DFT results

compound	space group	method	result
Cd2(SeO4)(OH)2	C2/c	r²SCAN	field gradient Vzz (Se) -2.07 ×10²¹ V/m²; field gradient's asymmetry (Se) 0.63
TiNbI6 (titanium niobium iodide)	C2/m	r2SCAN+U+rVV10	field gradient Vzz (Nb) 9.56 ×10²¹ V/m²; field gradient's asymmetry (Nb) 0.81; quadrupole coupling size (Nb) 73.9 MHz; highest NQR line (Nb) 11.6 MHz
AgCuPO4	I-4	r2SCAN+U	field gradient Vzz (P) 0.068 ×10²¹ V/m²; field gradient's asymmetry (P) 0.37; field gradient Vzz (O) 8.66 ×10²¹ V/m²; field gradient's asymmetry (O) 0.83; quadrupole coupling size (O) 5.36 MHz; highest NQR line (O) 1.46 MHz
Ga2Te2S	Cc	r2SCAN+rVV10	field gradient Vzz (S) -10.9 ×10²¹ V/m²; field gradient's asymmetry (S) 0.26; quadrupole coupling size (S) 18.3 MHz; highest NQR line (S) 9.27 MHz
intermetallic Sr2Pt4ZnIn3	P-4m2	r²SCAN	field gradient Vzz (Sr) 0.56 ×10²¹ V/m²; field gradient's asymmetry (Sr) 0.84; quadrupole coupling size (Sr) 4.15 MHz; highest NQR line (Sr) 0.650 MHz; field gradient Vzz (Zn) 3.75 ×10²¹ V/m²; field gradient's asymmetry (Zn) 0.00
SrSnOTe	Pnma	r2SCAN+rVV10	field gradient Vzz (Sr) 5.97 ×10²¹ V/m²; field gradient's asymmetry (Sr) 0.74; quadrupole coupling size (Sr) 44.0 MHz; highest NQR line (Sr) 7.00 MHz; field gradient Vzz (Sn) -26.5 ×10²¹ V/m²; field gradient's asymmetry (Sn) 0.04
(Br5)(AsF6)	C2/c	r2SCAN+rVV10	field gradient Vzz (As) 2.35 ×10²¹ V/m²; field gradient's asymmetry (As) 0.13; quadrupole coupling size (As) 17.6 MHz; highest NQR line (As) 8.84 MHz
Y5Ru2O12	C2/m	r²SCAN	field gradient Vzz (Ru) -18.2 ×10²¹ V/m²; field gradient's asymmetry (Ru) 0.68; quadrupole coupling size (Ru) 203 MHz; highest NQR line (Ru) 56.5 MHz
ZrSiS	P4/nmm	r²SCAN	field gradient Vzz (Zr) 0.09 ×10²¹ V/m²; field gradient's asymmetry (Zr) 0.00; quadrupole coupling size (Zr) 0.391 MHz; highest NQR line (Zr) 0.117 MHz; field gradient Vzz (Si) -4.53 ×10²¹ V/m²; field gradient's asymmetry (Si) 0.00
Nb3S4 (niobium sulfide)	P6_3/m	r²SCAN	field gradient Vzz (Nb) -4.48 ×10²¹ V/m²; field gradient's asymmetry (Nb) 0.27; quadrupole coupling size (Nb) 34.7 MHz; highest NQR line (Nb) 5.75 MHz
palmierite-type Sr3V2O8	-	r²SCAN	field gradient Vzz (V) -0.84 ×10²¹ V/m²; field gradient's asymmetry (V) 0.00; quadrupole coupling size (V) 1.06 MHz; highest NQR line (V) 0.226 MHz
intermetallic Zr2Ga2Al	C2/m	r²SCAN	field gradient Vzz (Al) 1.54 ×10²¹ V/m²; field gradient's asymmetry (Al) 0.37; quadrupole coupling size (Al) 5.45 MHz; highest NQR line (Al) 1.59 MHz